N vacancy near the interface of SiO2 on Si3N4 (model 2), 2.2 Å into the amorphous Si3N4 from interface 2, at a site bonded to 3 Si by HISS (remark: one site in one model; a metastable level in HSE06; the glass itself may hold the carrier; the defect moves or rebonds away from this site; the same calculation in HSE06 missed its lab check) → E(-2/-3) − EV, with EV of amorphous Si3N4 4.76 eV